DFT results

tetragonal B2AsP (space group P-4m2, #115), Va_B defect; r²SCAN with HSE06 band edges (remark: further charges may be stable); emission FWHM at room temperature for electron capture in charge state 0 0.19 eV
MgO (space group Fm-3m), Li on Mg's site next to Na on Mg's site; PBE0; acceptor ionization energy (0/-) 0.97 eV; charge-state transition level (-/2-) referenced to the VBM 1.41 eV